TASK on r²SCAN geometries predicts that Zn2SnO4 (P4122) with Ce on 3.12% of the Zn sites (7.7×10²⁰ cm⁻³) (periodic array of neutral dopants, site beside 4 O, at the undoped r2SCAN lattice, no spin-orbit coupling) (remark: the same calculation in HSE06 missed its lab check; the relaxation didn't fully converge) has an optical effective mass along the c axis (undoped host, rigid bands, same electron concentration) of 0.421 m0 and a free-carrier optical mass for light polarized perpendicular to c (rigid-band host, equal electron concentration) of 0.414 m0.
DFT (r2SCAN) gives P-4m2 GaAlAs$_2$ with 3.4×10²⁰ Se atoms/cm³ occupying 1.56% of the As positions (ordered alloy, periodic array of neutral dopants, at the undoped r2SCAN lattice, no spin-orbit coupling) (remark: the same calculation in HSE06 missed its lab check) an optical effective mass along the c axis (undoped host, rigid bands, same electron concentration) of 0.337 m0 and a free-carrier optical mass for light polarized perpendicular to c (rigid-band host, equal electron concentration) of 0.254 m0.